Calculated properties

The (010) face of monoclinic SnIn$_{2}$Br$_{2}$I$_{2}$ (C2/m) (10.8 Å film) was studied in HSE06, where its nearest-neighbor distance averaged over all atoms equals 3.012 Å, its film thickness measured between the outermost atomic centers equals 9.223 Å and its minimum nearest-neighbour distance equals 2.730 Å.
In substituting for Zn in Mg2HgZnTe4 (P-4m2) (1 in 4) was studied in PBEsol (remark: doubtful), where its energy of substitution equals 0.59 eV.
The (001) face of cubic Zr$_{2}$C (Fd$\bar{3}$m) (9.3 Å film) was studied in r2SCAN+SOC, where its specific surface energy equals 1.84 J/m2.
Within r²SCAN, the (110) face of tetragonal Zn$_{3}$CoTi$_{4}$ (P4/mmm) (8.5 Å film) (remark: doubtful) is found to have an E$_{vac}$ − E$_{F}$ of 4.23 eV.
Within PBEsol, a neutral vacant Al site (Vac$_{\mathrm{Al}}$) (next to 8 Ru) in tetragonal Al$_{3}$Ru$_{4}$B$_{2}$ (P4/mmm) (36-atom cell) is found to have an average DOS within approximately ±0.4 eV of the Fermi level of 0.446 states/eV per atom.
Within PBEsol, tetragonal Co$_{8}$W (I4/mmm) is found to have a speed of sound (shear waves, polycrystal) of 3.349 km s⁻¹ and a Debye temperature (elastic) of 503.6 K.
Within HSE06, a Cr atom occupying a W lattice site (Cr$_{\mathrm{W}}$) in orthorhombic WHfSi (Pnma) (1 in 8) is found to have an average DOS within approximately ±0.4 eV of the Fermi level of 0.307 states/eV per atom.
Within HSE06, triclinic WCuO$_{4}$ (remark: not the ground state; doubtful) is found to have a theoretical widest gap in the density of states around E$_{F}$ of 2.875 eV. In experiments on it, the band gap is 2.25 eV.